First-principles data

formula & case & theory & remark & result \\
\hline
TiBr₄* → TiBr₃* + Br* on Al₃Ti(110), Al-terminated, 5.7 C₂H₅ nm⁻² precoverage & surface cell area 1.4 nm² & harmonic transition-state theory on rev-vdW-DF2 & this method missed its lab check on clean surfaces' barriers; the barrier may be too high, as the path starts above the reactants' lowest state; the program warned about an electronic state; the layer rearranges into a higher form than its reference, and a lower one may exist; only an estimate, as no saddle converged; may be too fast, as any rise to the separated fragments isn't counted & log10 of the forward rate constant in s⁻¹ (200 °C) -0.2; log10 of the forward rate constant in s⁻¹ (300 °C) 2.0; log10 of the forward rate constant in s⁻¹ (400 °C) 3.6; log10 of the reaction probability per collision from the gas (300 °C, if the layer doesn't block it) -11.7 \\
CH₂N(a) → HCN(a) + H(a) on CoSi₂(110)-Co/Si & - & harmonic transition-state theory on RPBE//rev-vdW-DF2 & - & log10 of the forward rate constant in s⁻¹ (200 °C) 1.7; log10 of the forward rate constant in s⁻¹ (300 °C) 3.7; log10 of the forward rate constant in s⁻¹ (400 °C) 5.0; log10 of the backward rate constant in s⁻¹ (300 °C, per site at unit coverages) 8.2 \\
CCCC* → CCC* + C* step on the tetragonal WSi₂(112) surface with Si termination & - & harmonic transition-state theory on optB88-vdW//rev-vdW-DF2 & the same calculation in rev-vdW-DF2 missed its lab check on barriers; the surface itself rearranges & log10 of the forward rate constant in s⁻¹ (200 °C) -0.8; log10 of the forward rate constant in s⁻¹ (300 °C) 1.8; log10 of the forward rate constant in s⁻¹ (400 °C) 3.7; log10 of the backward rate constant in s⁻¹ (300 °C, per site at unit coverages) 2.2 \\
loss of one H atom from adsorbed CH₃CH₂I to the Ir(111) surface, leaving CH₂CH₂I* and H*, at a fluorine precoverage of 11.6 atoms per nm² & surface cell area 1.03 nm² & harmonic transition-state theory on rev-vdW-DF2 & this method missed its lab check on clean surfaces' barriers & log10 of the forward rate constant in s⁻¹ (200 °C) 2.5; log10 of the forward rate constant in s⁻¹ (300 °C) 4.1; log10 of the forward rate constant in s⁻¹ (400 °C) 5.2; log10 of the backward rate constant in s⁻¹ (300 °C, per site at unit coverages) 4.5 \\